| compound | space group | case | functional | result |
|---|---|---|---|---|
| B24AuSi7 | P1 | middle pair | HSE06 | calculated largest energy gap near the Fermi level 0.397 eV; calculated electronic gap between occupied and empty levels 0.397 eV |
| IrTi$_3$ | Immm, #71 | - | r²SCAN | a 3.074 Å; b 4.440 Å; length of lattice vector c 9.130 Å; crystallographic density D$_x$ 8.949 g/cm^3; mean NN distance 2.671 Å; min. internuclear distance 2.662 Å |
| Ni$_3$P$_4$PdTi$_2$Zr | Pm, #6 | - | r²SCAN | electronic density of states near the Fermi level (within about 0.4 eV) 0.400 states/eV per atom; ΔH$_{mix}$ relative to Zr$_3$PdNi$_3$P$_4$ (Pm) and Ti$_3$PdNi$_3$P$_4$ (Pm) 16.49 meV atom⁻¹ |
| Mg$_5$Si$_3$ | Fmmm, #69 | Al substituting for Si (5-fold site), 1 out of 12 | PBEsol | electronic density of states near the Fermi level (within about 0.4 eV) 0.368 states/eV per atom |